## a-InGaZnO (In:Ga:Zn = 1:3:2), O atom (bonded to 2 Ga and 2 Zn at 1.84 to 2.16 Å), quenched sample no. 6, free of defects
r²SCAN with semicore states results
remark: such values missed their lab check; a learned potential made the glass
quadrupole coupling C_Q of ¹⁷O: -2.80 MHz

## first transition state in the aqueous cleavage of the Si-Sb bond of Si(OH)3-SbH2 (a cluster model of antimony-doped silicon) by HF, 3 further explicit waters, etchant at 1 mol/L, associative path; at this point: Si-F forms and 2 H transfers
ωB97M-V/SMD//B3LYP-D4 results
Si-Sb Wiberg bond order (bond to the leaving group): 0.85
intrinsic atomic orbital charge on the central Si: 1.56 e
intrinsic atomic orbital charge on the leaving Sb: 0.03 e
Si-F Wiberg bond order (forming bond): 0.35

## HfSiO₄ (I4₁/amd), defect pair of a silicon-on-hafnium antisite and a hafnium vacancy, charge 0, spin 1, about C1 symmetry, nucleus: Si with 4 O at 1.61 to 1.70 Å, 1.7 Å from the atom with the most spin
r²SCAN on HSE06 geometries results
net spin on the atom (in its Voronoi cell): -0.009 electrons

## MoSi₂ (P6₂22), C40 phase, pure shear stress on the (0001) plane in the [1̄21̄0] direction
RPBE results
remark: the same calculation in r2SCAN missed its lab check; treated as a metal, though r2SCAN gives it a small gap
ideal shear strength (first peak of the true stress): 23.2 GPa